- monolayer antimonene supported on Pt(111): r2SCAN+rVV10 Wad (unrelaxed) 1.996 J/m2, interfacial spacing 2.287 Å, contact work function 5.819 eV, vacuum level (VL) shift due to the added sheet -1.276 eV
- Ba₂SnO₄(001) [I4/mmm]/BAs(100) [F4̄3m] interface: r2SCAN+rVV10 with HSE06 band edges valence band offset of the film with respect to the substrate -3.80 eV, conduction band offset of the film with respect to the substrate -1.14 eV
- largely disordered SrTl/HfO₂: DFT-r2SCAN (remark: a learned potential made the glass; this method failed its lab check) effective work function 3.373 eV
- TiN(001)/Ga₂O₃(112̄0) (corundum structure) interface: r2SCAN+rVV10 with HSE06 band edges n-type SBH 0.21 eV [measured: TiN on Ga2O3 (β): Schottky barrier for electrons = 0.98 eV (3e+17 carriers per cm³, n-type, TiN by ALD at 350 C, ideality factor 1.09, I-V)]